La(CN2)Cl (space group P21/m) was studied in hybrid DFT (HSE06), where its calculated bandgap energy equals 4.66 eV.
stannite-type CuGaS4Zn2 was studied in DD-r2SCANH with spin-orbit coupling, where its calculated bandgap energy equals 2.98 eV.
Within hybrid DFT (HSE06), Bi3In5S12 (space group P-1) is found to have a calculated bandgap energy of 2.13 eV.
Ag3SnTe3 (space group R-3) was studied in hybrid DFT (HSE06), where its calculated bandgap energy equals 0.00 eV.
Within hybrid DFT (HSE06), AlCdSSb (space group R3m) is found to have a calculated bandgap energy of 1.02 eV.
BaLaCuTe3 (space group Pnma) was studied in DFT (r2SCAN), where its calculated bandgap energy equals 1.05 eV.
Cs2HgSiTe4 (space group I-42m) was studied in r2SCANh, where its calculated bandgap energy equals 1.83 eV.
Within hybrid DFT (HSE06), ordered ZnGe0.5Si0.5N2 (space group Pmn2_1) is found to have a calculated bandgap energy of 3.48 eV.
BO3Tm (space group Ama2) was studied in DD-r2SCANH (remark: 4f levels left out), where its calculated bandgap energy equals 7.92 eV.
Within DD-RSH-CAM with spin-orbit coupling, MgGa2SiN4 (space group I-42m) is found to have a calculated bandgap energy of 4.83 eV.
YTa3O9 (space group P21/m) was studied in MS2, where its calculated bandgap energy equals 2.82 eV.
ordered In0.5Ga1.5O3 (space group Cm) was studied in r2SCANh, where its calculated bandgap energy equals 3.24 eV. In experiments on In0.5Ga1.5O3 (alloy), the band gap is 4.55 eV (film).
Within DFT (r2SCAN), Y2O2(O2) (space group P-3m1) is found to have a calculated bandgap energy of 3.43 eV.
Within hybrid DFT (HSE06), Li2MgHfS4 (space group I-4m2) is found to have a calculated bandgap energy of 1.74 eV.
Within hybrid DFT (HSE06), beta-Ca3N2 is found to have a calculated bandgap energy of 1.71 eV. Experimentally, Ca3N2 (α, anti-bixbyite, Ia-3) has a band gap of 1.55 eV.
La3O12Sc5 (space group Ia-3d) was studied in hybrid DFT (HSE06), where its calculated bandgap energy equals 5.22 eV.
MgO3Zr (space group R3c) was studied in hybrid DFT (HSE06), where its calculated bandgap energy equals 6.46 eV.
ordered Ta0.5Nb0.5O2 (space group I4_1/a) was studied in hybrid DFT (HSE06), where its calculated bandgap energy equals 1.45 eV.
In2O5Pb (space group Cmcm) was studied in DFT (r2SCAN), where its calculated bandgap energy equals 0.81 eV.
AgCd2AlTe4 (space group I-42m) was studied in hybrid DFT (HSE06), where its calculated bandgap energy equals 1.83 eV.
Within DFT (r2SCAN), Ba3SiO5 (space group I4/mcm) is found to have a calculated bandgap energy of 4.01 eV.
Within hybrid DFT (HSE06), orthorhombic Cu2S4SiZn is found to have a calculated bandgap energy of 2.72 eV. When it is measured, the band gap is 3.04 eV (orthorhombic, wurtzite-derived).
Within DD-r2SCANH, Rh2O3(II)-type Al2O3 is found to have a calculated bandgap energy of 9.45 eV. When Al2O3 (phase not stated) is measured, the band gap is 8.8 eV (approximate).
Ge19I4Sb4 (space group P-43n) was studied in r2SCAN0, where its calculated bandgap energy equals 2.50 eV. When Ge19I4Sb4 (phase not stated) is measured, the band gap is 1.16 eV (298 K).